{"formula": "α-Al2O3", "case": "(V_O + C_Al) complex, charge 0, spin 1/2, about C1 symmetry, nucleus: O with 3 Al at 1.76 to 1.84 Å, 2.75 Å from the atom with the most spin", "xc": "r2SCAN on HSE06 geometries", "remark": "this charge is never the stable one; in a test radical the isotropic part was over 25% off the all-electron value", "isotropic ¹⁷O hyperfine constant A_iso [MHz]": -11.4, "uniaxial hyperfine constant b of the oxygen-17 nucleus (A∥ = a + 2b) [MHz]": -3.51}
{"formula": "monoclinic HfO2", "sg": "P21/c", "case": "Sn on Hf's site next to a vacancy of O, charge +1, spin 1/2, on the O site with 3 Hf at a mean 2.08 Å, about C1 symmetry, nucleus: O with 2 Hf at 2.04 to 2.12 Å and 1 Sn at 2.07 Å, 2.07 Å from the atom with the most spin", "xc": "PBEsol on HSE06 geometries", "remark": "this charge is never the stable one", "isotropic ¹⁷O hyperfine constant A_iso [MHz]": -59.0, "uniaxial hyperfine constant b of the oxygen-17 nucleus (A∥ = a + 2b) [MHz]": -13.1, "e²qQ/h for ¹⁷O [MHz]": -3.51, "Voronoi spin population of the atom [electrons]": 0.092}
{"formula": "alpha-quartz SiO2", "case": "(H_i + Ge_Si) complex, charge 0, spin 1/2, about C1 symmetry, nucleus: O with 1 Si at 1.62 Å and 1 Ge at 1.76 Å, 1.76 Å from the atom with the most spin", "xc": "DD-PBE0 on HSE06 geometries", "remark": "this charge is never the stable one", "isotropic ¹⁷O hyperfine constant A_iso [MHz]": -55.5, "uniaxial hyperfine constant b of the oxygen-17 nucleus (A∥ = a + 2b) [MHz]": -20.9, "e²qQ/h for ¹⁷O [MHz]": -5.62, "Voronoi spin population of the atom [electrons]": 0.115}
{"formula": "Si2N2O", "sg": "Cmc21", "case": "O on N's site next to a vacancy of Si, charge 0, spin 1/2, about C1 symmetry, nucleus: O with 2 Si at 1.62 to 1.64 Å, 2.73 Å from the atom with the most spin", "xc": "DD-PBE0 on HSE06 geometries", "isotropic ¹⁷O hyperfine constant A_iso [MHz]": -14.5, "uniaxial hyperfine constant b of the oxygen-17 nucleus (A∥ = a + 2b) [MHz]": -2.34, "e²qQ/h for ¹⁷O [MHz]": -5.64, "Voronoi spin population of the atom [electrons]": 0.013}